1. gas-phase abstraction from RhH(CO)4 by atomic chlorine to form Rh(CO)4 and HCl: PBE0-D3(BJ)//ωB97X-D3(BJ) (remark: the same calculation in ωB97M-V missed its lab check on activation energies) activation enthalpy at 298 K (from separated reactants, doublet path) -72.9 kJ/mol
2. (2×2) adatom and rest-atom reconstruction of bare Si(111), surface Si atom (bonded to 3 Si, and to Hf of the adsorbate; 1.0 Å below the adsorbate-free surface's top heavy atom) beside intact adsorbed HfCl4, coverage = 0.65/nm2: HSE06 ΔSCF on r2SCAN+rVV10 geometries (remark: its lab check passed, but had no case like this; the real surface's full reconstruction is left out; partly dissociated, with a bond stretched by over 18%; at best metastable, as a reacted form is lower) core-level Si 2p3/2 binding energy (from the vacuum level of the adsorbate-free surface, calibrated to one measured line) 103.85 eV, core-level Si 2p3/2 binding-energy shift (relative to the substrate's own line) -0.25 eV